First-principles data

Compound; System; Theory; Hirshfeld spin population on the trimethylsiloxo ligand
gaseous InCl2(OSiMe3)⁺; doublet, cation of: dichloro(trimethylsiloxo)indium; ωB97X-D3(BJ); 1